| Crystal | System | Theory | Remark | ¹⁷O quadrupole coupling constant (C_Q) [MHz] |
|---|---|---|---|---|
| amorphous form of InGaZnO4 | O atom (bonded to 2 Ga and 1 Zn; 2.54 Å from the defect) at interstitial H (charge -1; as H on metal; nearest metals In at 1.9 Å, Zn at 2.1 Å, Ga at 2.1 Å, Zn at 2.3 Å and In at 3.1 Å) | HSE06 on r2SCAN geometries | such values missed their lab check; a learned potential made the glass; usually not the lowest form at this charge | 3.49 |